Au6SbAsS6 (R3, no. 146) / LAK (remark: doubtful: it includes the strain energy of another functional's geometry) / ΔE_f -0.2 eV per atom